First-principles data

## NaYSiO4 (Pnma), at 600 K
r2SCAN results
phonon frequency at which cumulative κ_lat reaches 50% of the total: 70 cm⁻¹
phonon frequency at which cumulative κ_lat reaches 90% of the total: 216 cm⁻¹

## LiBaB3S6 (Cc, No. 9)
r2SCAN results
static dielectric constant κ: 6.7

## Sr2InTaO6 (Fm-3m, No. 225), conduction electrons
HSE06 with spin–orbit coupling results
Seebeck coefficient S at T = 300 K and doping concentration 1e+18 cm⁻³: -689 uV/K
Seebeck coefficient S at T = 300 K and doping concentration 1e+19 cm⁻³: -491 uV/K
Seebeck coefficient S at T = 300 K and doping concentration 1e+20 cm⁻³: -298 uV/K
Seebeck coefficient S at T = 300 K and doping concentration 1e+21 cm⁻³: -140 uV/K

## Cd4ZnTe5 (R3m, No. 160)
r2SCAN+rVV10 results
mean Cd on-site force constant: 80 N/m
mean Zn on-site force constant: 65 N/m
mean Te on-site force constant: 108 N/m

## S-phase MgCuAl2
r2SCAN results
phonon energy ħω below which 50% of the resistivity ρ(77 K) arises: 16 meV

## Ba3YIrO6 (R-3c, No. 167)
r2SCAN results
convex hull distance ΔE_hull: 0.0 meV/atom
cohesive energy E_c: 5.83 eV atom⁻¹
density: 7.37 g/cm³
spin-orbit-corrected formation energy per atom: -2.711 eV atom⁻¹

## Sn3GeTe4 (R3m, No. 160), p-type transport
r2SCAN with spin–orbit coupling results
remark: The undoped crystal's own electrons and holes change the coefficient by 10 μV/K or more up to 10¹⁸ per cm³ at 300 K, up to 10¹⁹ at 600 K and up to 10¹⁹ at 900 K, and the second set's often at heavier doping and lower temperature too. Those values hang on the gap, and on giving electrons and holes the same relaxation time. r2SCAN usually makes a gap too narrow. HSE06 gives these bands a gap of 0.17 eV
peak τ-scaled power factor σS²/τ at 300 K under the constraint abs(S) ≥ 100 μV K⁻¹: 17 ×10¹⁰ W/(m K² s)

## InTe (R3m)
HSE06 with spin–orbit coupling results
undoped Seebeck coefficient α at 600 K (scattering rate ∝ DOS): 292 uV/K
undoped Seebeck coefficient α at 900 K (scattering rate ∝ DOS): 210 uV/K

## GaAl3N4 (Pmn21, No. 31), at 600 kelvin
r2SCAN results
median mean free path of heat-carrying phonons: 200 nm
median phonon group velocity (heat-carrying modes): 5.2 km s⁻¹
median τ of heat-carrying phonons: 33 ps

## Ag3TaSe2S2 (Cmm2, No. 35), p-type transport
r2SCAN with spin–orbit coupling results
Seebeck coefficient S at T = 900 K and doping concentration 1e+18 cm⁻³: 728 uV/K
Seebeck coefficient S at T = 900 K and doping concentration 1e+19 cm⁻³: 530 uV/K
Seebeck coefficient S at T = 900 K and doping concentration 1e+20 cm⁻³: 334 uV/K
Seebeck coefficient S at T = 900 K and doping concentration 1e+21 cm⁻³: 150 uV/K

## PtOF2 (Pca21)
r2SCAN with spin–orbit coupling results
remark: The undoped crystal's own electrons and holes change the coefficient by 10 μV/K or more up to 10¹⁸ per cm³ at 600 K and up to 10²⁰ at 900 K, and the second set's often at heavier doping and lower temperature too. Those values, of which some even have their sign reversed, hang on the gap, and on giving electrons and holes the same relaxation time. r2SCAN usually makes a gap too narrow. HSE06 gives these bands a gap of 2.24 eV; The holes are so heavy that they may hop rather than move in bands, which the calculation assumes
Seebeck coefficient α at 600 K without doping: -453 uV/K
Seebeck coefficient α at 900 K without doping: -368 uV/K

## Sr3CaCu2O6 (Cm, No. 8)
r2SCAN and HSE06 results
stiffness matrix element C44: 51.5 GPa
stiffness matrix element C55: 53.1 GPa
stiffness matrix element C66: 82.2 GPa
stiffness matrix element C15: 19.6 GPa
stiffness matrix element C25: 11.5 GPa
stiffness matrix element C35: -4.3 GPa

## GaAl3As4 (P-43m, No. 215)
r2SCAN results
fixed-lattice dE_CBM/dT at 300 K: -0.13 meV/K
zero-point shift ΔE_CBM excluding lattice expansion: -24 meV
conduction band edge shift at 300 K (fixed lattice): -51 meV

## Bi3InS6 (Cmc21)
r2SCAN+rVV10 and r2SCAN results
stiffness matrix element C44: 19.3 GPa
stiffness matrix element C55: 12.6 GPa
stiffness matrix element C66: 12.9 GPa

## Sr4N2Se (Cmcm, No. 63)
r2SCAN results
vibrational Helmholtz energy A_vib at 50 K: 31 meV/atom
vibrational Helmholtz energy A_vib at 100 K: 27 meV/atom
vibrational Helmholtz energy A_vib at 200 K: 6 meV/atom
vibrational Helmholtz energy A_vib at 298 K: -25 meV/atom
vibrational Helmholtz energy A_vib at 600 K: -163 meV/atom
vibrational Helmholtz energy A_vib at 1000 K: -405 meV/atom

## SmSbO4 (P21/c, No. 14)
r2SCAN results
remark: 4f levels left out
computed direct gap E_g^dir: 3.26 eV
computed band gap with SOC: 3.22 eV
computed direct band gap with SOC: 3.26 eV

## Ba3RuO6 (C2/m, No. 12)
HSE06 results
electronic contribution to the dielectric constant: 5.03
optical index n: 2.24
n_max − n_min: 0.086
reflectance in the transparent region below the gap: 0.147
electronic polarisability: 22.8 Å³ per formula unit

## LuRhO3 perovskite
r2SCAN results
mean atomic volume: 11.1 A^3/atom

## CeSi3N5 (P212121, No. 19), at 300 kelvin
r2SCAN results
third-order force as a percentage of the second-order force for classical thermal displacements: 12
four-phonon scattering as a percentage of all scattering of heat-carrying phonons: 5
tunnelling contribution as a percentage of thermal conductivity: 7

## CaZn2Al2 (I4/mmm, No. 139)
r2SCAN results
plasma frequency ω_p: 6.4 eV
root-mean-square Fermi velocity: 0.94 ×10⁶ m/s
ω_log: 19 meV
Allen–Dynes root-mean-square phonon frequency ω_2: 24 meV
product λ⟨ω²⟩ of electron-phonon coupling strength and mean-square phonon energy: 180 meV²
phonon energy ħω where cumulative λ(ω) reaches λ/2: 22 meV

## Zn3MnSe4 (P-43m), at 600 K
r2SCAN results
frequency ω at which the normalized cumulative κ_L of 100 nm grains reaches 50%: 54 cm⁻¹
frequency ω at which the normalized cumulative κ_L of 100 nm grains reaches 90%: 118 cm⁻¹

## ZnCrF6 (R-3, No. 148)
r2SCAN+U results
remark: without LO-TO splitting
highest-frequency Γ mode without LO–TO splitting: 643 cm⁻¹

## NaNd2OsO6 (P21/c, No. 14), at 300 kelvin
r2SCAN results
lattice thermal conductivity: 3.1 W/m-K
isotope-pure lattice thermal conductivity (LTC): 3.2 W/m-K
lattice thermal conductivity at a grain size of 100 nm: 2.3 W/m-K
phonon thermal diffusivity: 1.2 mm²/s
C_V/V: 2.54 MJ/(m³ K)
heat-capacity-weighted mean anharmonic linewidth relative to frequency (%): 2.8

## MgCd4Te5 (I-4m2, No. 119)
r2SCAN+rVV10 results
mean atomic volume: 34.4 A^3/atom